Simulation summary

Crystal & Theory & Remark & Result \\
\hline
Dy$_{2}$O$_{3}$(110)/t-ZrO$_{2}$(100) stack & r2SCAN+rVV10 & - & W$_{sep}$ 3.14 J m⁻²; shortest nearest-neighbour distance across the interface 2.09 Å; dipole-induced potential shift at the interface -1.14 eV \\
CuBS$_{2}$(103)/hexagonal BN(0001) stack & r2SCAN+rVV10 & - & W$_{sep}$ 0.316 J m⁻²; shortest nearest-neighbour distance across the interface 3.12 Å; dipole-induced potential shift at the interface 0.405 eV \\
WC(10$\bar{1}$0)/Ge(110) stack, coincidence cell 4 & r2SCAN+rVV10 & this method failed a lab check: work of separation & W$_{sep}$ 2.55 J m⁻² \\
LiF(100)/SrN$_{2}$O$_{6}$(100) stack & r2SCAN+rVV10 & - & W$_{sep}$ 0.283 J m⁻²; shortest nearest-neighbour distance across the interface 2.06 Å; dipole-induced potential shift at the interface -1.03 eV \\